## S3 Se3 Sn1 Zr2 [P3m1, no. 156]
rVV10 results
elastic stiffness coefficient c33: 40.40 GPa
elastic stiffness coefficient c44: 10.53 GPa
Poisson's ratio ν_H in the Hill approximation: 0.250

## As2 Ba1 Cu1 Mg1 [I-4m2, no. 119]
HSE results
remark: doubtful: it relaxed to a cell whose proportions differ from the given one's by over 8%
elastic stiffness coefficient c33: 63.80 GPa
elastic stiffness coefficient c44: 28.49 GPa
Poisson's ratio ν_H in the Hill approximation: 0.270
longitudinal sound speed in the polycrystalline material: 4.057 km/s
speed of sound (shear waves, polycrystal): 2.276 km/s
Debye temperature from elastic constants: 265.9 K

## P2 Ru1 W1 [P63/mmc, no. 194]
HSE results
elastic stiffness coefficient c33: 507.1 GPa
elastic stiffness coefficient c44: 170.8 GPa
Poisson's ratio ν_H in the Hill approximation: 0.317
longitudinal sound speed in the polycrystalline material: 6.202 km/s
speed of sound (shear waves, polycrystal): 3.209 km/s
Debye temperature from elastic constants: 443.1 K

## Ag2 Ge1 Si1 Sr1 [I4mm, no. 107]
GGA-PBEsol results
elastic stiffness coefficient c33: 137.4 GPa
elastic stiffness coefficient c44: 49.65 GPa
Drude plasma energy ħω_p averaged over directions: 5.365 eV
bare in-plane plasma frequency ω_p,ab: 4.978 eV
bare c-axis plasma frequency ω_p,c: 6.065 eV
⟨ρλ⟩ (orientational average): 14.88 10⁻¹⁶ Ω m²